First-principles data

CdMnTe2 (Pmmm); PW91; net moment: 0.00 μB/atom